Q: What does r²SCAN give for Li₃Mn₃O₈ in C2/c?
A: The calculated band-gap energy is 0.00 eV.

Task: estimate the r²SCAN result for the (13-1) surface of AgAu2Sc3O6 in C2/m.
Answer: surface energy σ 0.83 J m-2

Q: What does r²SCAN give for a (310)-oriented surface of Ca₃NTe in Pm3̄m?
A: The surface energy σ is 0.36 J m-2.

Task: estimate the r²SCAN, initial state alone result for MgHf2TiN4 in P4/mmm (element: N).
Answer: site-averaged N 1s BE (initial-state approximation) 396.72 eV and initial-state ΔEB of N 1s (max − min over sites) 0.78 eV

Q: What does r²SCAN+rVV10, with faces that a learned potential relaxed and DFT didn't give for CsCdGa3Sn4Te4 in P-3m1?
A: The 5 nm particle formation energy from slabs optimized with a machine learning potential rather than DFT is -0.246 eV atom⁻¹.

Task: estimate the r²SCAN+U result for Ba₇Bi₇O₁₈ in P1̄.
Answer: volume per atom 18.5 Å³/atom

Task: estimate the r²SCAN result for Ca₂Ga₂O₅ in Ima2.
Answer: formation enthalpy -2.63 eV atom⁻¹

Q: What does DD-RSH-CAM with spin-orbit coupling give for Li₅Ag₅Sc₆In₄O₂₀ in C2/m?
A: The calculated band-gap energy is 4.38 eV.